Rh3CoSc4 (space group P4/mmm) was studied in r²SCAN, where its average atomic basin volume of scandium from Bader analysis equals 10.2 Å^3, its average atomic basin volume of cobalt from Bader analysis equals 20.2 Å^3 and its average atomic basin volume of rhodium from Bader analysis equals 23.0 Å^3.